α-cristobalite SiO2(101) surface with 4.9 single silanol groups per nm², band of the wag of OH2 bonded to Mg (mixed with the rock of OH2 bonded to Mg; skeletal bend at Si bonded to four O; one mode per cell) at the reacting site before the step Mg-O-H* + HfCl4 → Mg-O-HfCl3* + HCl (earlier: MgCp2 binds at O-H and loses Cp as CpH, then H2O replaces the grafted group's Cp with OH, releasing CpH), cell covering 1.6 square nanometres | r2SCAN+rVV10 (remark: other bonds also changed, which the equation doesn't show) | contribution of the assigned motion to the band: 28 %
bare Mo(110), band of the symmetric stretch of H bonded to Mo and Si (mixed with the antisymmetric stretch of H bonded to Mo and Si; 2 modes per cell) at the reacting site after the step SiH4 → SiH3* + H*, 1.1 nm² cell | r2SCAN+rVV10 (remark: the product may have lower forms) | contribution of the assigned motion to the band: 67 %